Formula	System	Method	Remark	C 1s binding energy (referenced to the vacuum level of the adsorbate-free surface, calibrated to one measured line) [eV]
clean MgO(100) surface	C atom (bonded to H and 2 O, and to O of the surface) of intact adsorbed HCOOH, coverage 0.71 per nm²	PBEsol ΔSCF on r2SCAN+rVV10 geometries	at best metastable, as a reacted form is lower	293.12
surface-fluorinated (-111)-oriented monoclinic HfO₂ (fluorine areal density 18.3 nm⁻²)	C atom (bonded to H and 2 C; one of 3 alike) of intact adsorbed pyridine, coverage 0.76 per nm²	HSE06 ΔSCF on r2SCAN+rVV10 geometries	its lab check passed, but had no case like this; the surface is metastable, as it has a lower form; a bond of the surface opens	291.45